Computed values

Q: What does G0W0@ωB97X-D3(BJ)//ωB97X-D3(BJ) give for gaseous SiH2Et2 (name: diethylsilane)?
A: The ionization energy of occupied level 1, counted from the highest, degenerate levels grouped is 10.6 eV, the ionization energy of occupied level 2, counted from the highest, degenerate levels grouped is 11.0 eV, the ionization energy of occupied level 3, counted from the highest, degenerate levels grouped is 11.8 eV, the ionization energy of occupied level 4, counted from the highest, degenerate levels grouped is 12.7 eV, the ionization energy of occupied level 5, counted from the highest, degenerate levels grouped is 13.2 eV and the ionization energy of occupied level 6, counted from the highest, degenerate levels grouped is 14.5 eV.

Task: estimate the r2SCAN+rVV10//rev-vdW-DF2 result for the reaction AlH3(N(CH3)3)* → AlH3* + N(CH3)3* on Al/Sc-terminated Al3Sc(111) precovered with 2.5 acac per nm² (2.03 nm² cell, acac: acetylacetonate) (remark: the same calculation in rev-vdW-DF2 missed its lab check on clean surfaces' barriers; the barrier may be too high, as the path starts above the reactants' lowest state).
Answer: TS energy vs. gas-phase reactant 0.52 eV